First-principles data

Q: What does r2SCAN+D4 give for FrAl2SbTe2 (P-4m2)?
A: The G is 20 GPa and the elastic modulus is 49 GPa.

Task: estimate the r²SCAN result for Rh4InSn3 (No. 146).
Answer: magnetic moment per atom 0.00 μB/atom

Q: What does r²SCAN give for TlYO2 (No. 166)?
A: The G is 42 GPa and the elastic modulus is 109 GPa.

Q: What does r²SCAN give for FePtAl2 (No. 123)?
A: The maximum on-site magnetic moment is 2.16 μ_B, the J_s is 0.00 T, the Fermi-level spin polarization magnitude is 0.00 % and the energy advantage of parallel spin alignment over the best alternative arrangement is -149 meV per magnetic atom.

Task: estimate the r²SCAN result for Hf12Co15Al32 (No. 123).
Answer: cell volume per atom 14.4 Å³ per atom

Task: estimate the r²SCAN result for CsBa2La4Al3Ti2Ta2O22 (No. 123).
Answer: formation enthalpy -3.44 eV per atom

Q: What does r2SCAN+rVV10 give for TlIn2F7 (No. 71)?
A: The magnetic moment per atom is 0.00 μB/atom.

Q: What does HSE06 give for MgZnTeSe (P3m1)?
A: The formation enthalpy is -1.01 eV per atom.

Q: What does r2SCAN+rVV10 give for Mg12Zn2AlMoTe16 (No. 121)?
A: The ρ is 4.13 g/cm^3, the energy above the convex hull of competing phases is 115 meV per atom and the E_coh is 3.12 eV per atom.

Q: What does HSE06 give for NdTbGaAlO6 (No. 4)?
A: The ε_s is 18.4.

Task: estimate the r²SCAN result for the (10-12) face of α-silicon nitride.
Answer: surface energy per unit area 2.94 J/m^2
Measurements on Si3N4 (phase not stated) find a mean surface energy of 1.8 J/m² (clean powder surface).

Task: estimate the r²SCAN result for LaAl3SiC4 (No. 87).
Answer: formation enthalpy -0.33 eV per atom

Task: estimate the HSE06 result for KNa3Pd10P20 (P-1).
Answer: calculated E_g 1.18 eV

Task: estimate the r2SCAN+rVV10 result for TlAlS2 (No. 15).
Answer: magnetic moment per atom 0.00 μB/atom

Q: What does r2SCAN+U+rVV10 give for spinel-type dilithium molybdate?
A: The G is 42.8 GPa and the elastic modulus is 108 GPa.

Q: What does r2SCAN+rVV10 give for Li2TeCl6 (No. 162)?
A: The magnetic moment per atom is 0.00 μB/atom.